DFT results

Formula; Space group; Case; Theory; Remark; Result
TiRuNiAl; P4mm, No. 99; -; DFT-PBE; -; "density of states within about 0.2 eV of the Fermi energy 0.379 states/eV per atom; mean magnitude of the group velocity on the Fermi surface 3.861 10⁵ m/s"
δ′-Ti2N; -; +2% biaxial strain in the (100) plane, other dimensions held; DFT-PBEsol; -; "density of states within about 0.2 eV of the Fermi energy 0.414 states/eV per atom; strain energy 12.88 meV/atom; direction-averaged in-plane stress σip (positive for tension) 8.182 GPa"
CrMnP2S6; C2, No. 5; -; vdW-DF; -; "density of states within about 0.2 eV of the Fermi energy 0.434 states/eV per atom; spin polarization ratio near the Fermi energy 51.83 %; max. atomic spin moment ms 4.265 μB"
Fe2Co3Cu3; P4mm; -; DFT (r2SCAN); -; "density of states within about 0.2 eV of the Fermi energy 0.478 states/eV per atom; spin polarization ratio near the Fermi energy -52.71 %; max. atomic spin moment ms 3.062 μB"
NbNiAl2; I-4m2, No. 119; +1% uniaxial strain along [100]; revTPSS; -; "density of states within about 0.2 eV of the Fermi energy 0.848 states/eV per atom; mean magnitude of the group velocity on the Fermi surface 2.902 10⁵ m/s; strain energy 0.231 meV/atom; tension-positive uniaxial stress 0.530 GPa"
HfC; P63/mmc, No. 194; -; revPBE; -; density of states within about 0.2 eV of the Fermi energy 0.087 states/eV per atom
Ni3In2Sb2; Cm, No. 8; +1.5% biaxial strain in the (010) plane; DFT (r2SCAN); -; density of states within about 0.2 eV of the Fermi energy 0.431 states/eV per atom
CoRu2; P-3m1; on the lattice of CoAl2; DFT-PBEsol; -; "density of states within about 0.2 eV of the Fermi energy 1.555 states/eV per atom; mean magnitude of the group velocity on the Fermi surface 3.417 10⁵ m/s; spin polarization ratio near the Fermi energy -13.17 %; max. atomic spin moment ms 1.442 μB; ħω_p (directional average) 7.491 eV; unscreened plasma energy in the basal plane 8.001 eV"
MnP-type PdSn; -; -0.5% biaxial strain in the (010) plane; RPBE; -; "density of states within about 0.2 eV of the Fermi energy 0.269 states/eV per atom; strain energy 0.156 meV/atom; direction-averaged in-plane stress σip (positive for tension) -0.345 GPa"
TaMoS2Se2; P3m1, No. 156; -3% biaxial strain in the (0001) plane; DFT-PBE; -; density of states within about 0.2 eV of the Fermi energy 0.437 states/eV per atom
Pt2Si; I4/mmm; -; DFT-PBEsol; -; "density of states within about 0.2 eV of the Fermi energy 0.253 states/eV per atom; mean magnitude of the group velocity on the Fermi surface 10.27 10⁵ m/s"
LiIrF6; R-3, No. 148; -; DFT-PBEsol; -; "density of states within about 0.2 eV of the Fermi energy 0.786 states/eV per atom; spin polarization ratio near the Fermi energy -99.96 %"
Fe2PtPdNi2; P2/m, No. 10; -; LAK; -; "density of states within about 0.2 eV of the Fermi energy 0.686 states/eV per atom; spin polarization ratio near the Fermi energy -57.27 %; max. atomic spin moment ms 3.222 μB"
In2BAs3; P3m1, No. 156; -; DFT-PBE; -; density of states within about 0.2 eV of the Fermi energy 0.066 states/eV per atom
Ca2TaSnO6; P4/mmm; -; DFT (LDA); -; density of states within about 0.2 eV of the Fermi energy 0.417 states/eV per atom
B2 ZrRu; Pm-3m; +2.4% biaxial strain in the (001) plane, other dimensions held; DFT (r2SCAN); -; "density of states within about 0.2 eV of the Fermi energy 0.273 states/eV per atom; mean magnitude of the group velocity on the Fermi surface 6.751 10⁵ m/s; strain energy 27.74 meV/atom; direction-averaged in-plane stress σip (positive for tension) 10.21 GPa"
TaMoSSe3; P3m1, No. 156; +0.5% biaxial strain in the (0001) plane; DFT-PBE; -; density of states within about 0.2 eV of the Fermi energy 0.440 states/eV per atom
Ba2FeTaO6; P4/mmm, No. 123; +3% biaxial strain in the (001) plane, other dimensions held; DFT-PBE; not the ground state; "density of states within about 0.2 eV of the Fermi energy 0.222 states/eV per atom; spin polarization ratio near the Fermi energy -61.42 %; max. atomic spin moment ms 3.706 μB; direction-averaged in-plane stress σip (positive for tension) 9.384 GPa"
CuCo2Ni; P4/mmm, No. 123; -; optB88-vdW; -; "density of states within about 0.2 eV of the Fermi energy 1.363 states/eV per atom; mean magnitude of the group velocity on the Fermi surface 2.376 10⁵ m/s; spin polarization ratio near the Fermi energy -76.13 %; max. atomic spin moment ms 1.669 μB"
BaVSe3; P63/mmc, No. 194; spins ferromagnetic; DFT-PBEsol; -; "density of states within about 0.2 eV of the Fermi energy 0.840 states/eV per atom; spin polarization ratio near the Fermi energy 70.15 %; max. atomic spin moment ms 0.949 μB"
CSi9; Cm, No. 8; -2.4% uniaxial strain along [001]; DFT-PBE; -; "density of states within about 0.2 eV of the Fermi energy 0.043 states/eV per atom; strain energy 6.775 meV/atom; tension-positive uniaxial stress -4.975 GPa"
purple gold (AuAl2); -; -; BLYP; -; "density of states within about 0.2 eV of the Fermi energy 0.319 states/eV per atom; mean magnitude of the group velocity on the Fermi surface 10.80 10⁵ m/s"
ordered NiGe0.25Si0.75; Pm, No. 6; -1% uniaxial strain along [010]; PBE+rVV10L; -; density of states within about 0.2 eV of the Fermi energy 0.286 states/eV per atom
CrMoN2; P3m1; on the lattice of WMoN2; DFT-PBEsol; -; "density of states within about 0.2 eV of the Fermi energy 0.416 states/eV per atom; spin polarization ratio near the Fermi energy 13.53 %"
Fe6PtNi; P4/mmm; -; vdW-DF-cx; -; "density of states within about 0.2 eV of the Fermi energy 0.931 states/eV per atom; spin polarization ratio near the Fermi energy -59.83 %; max. atomic spin moment ms 2.759 μB"
BaCaPd4Bi4; I4/mmm; -; WC; -; density of states within about 0.2 eV of the Fermi energy 0.533 states/eV per atom
CoNiCu; I4mm; -; LAK; -; "density of states within about 0.2 eV of the Fermi energy 0.665 states/eV per atom; mean magnitude of the group velocity on the Fermi surface 3.793 10⁵ m/s; spin polarization ratio near the Fermi energy -60.90 %; max. atomic spin moment ms 2.065 μB"
BaNi2PAs; I4mm, No. 107; +1% biaxial strain in the (001) plane; DFT-PBE; doubtful: the k-mesh, or the interpolation on it, may be too coarse; density of states within about 0.2 eV of the Fermi energy 0.737 states/eV per atom
NbSSe; -; 2D slab; DFT (LDA); -; density of states within about 0.2 eV of the Fermi energy 0.915 states/eV per atom
ordered NiGe0.5Si0.5; Pmc21, No. 26; -1.5% biaxial strain in the (100) plane; RPBE; -; density of states within about 0.2 eV of the Fermi energy 0.283 states/eV per atom
Sr2TiRuO6; I4/m; -; DFT-PBE; -; "density of states within about 0.2 eV of the Fermi energy 0.236 states/eV per atom; spin polarization ratio near the Fermi energy -87.91 %; max. atomic spin moment ms 1.069 μB"
rammelsbergite (NiAs2); -; -; DFT-PBE; -; density of states within about 0.2 eV of the Fermi energy 0.421 states/eV per atom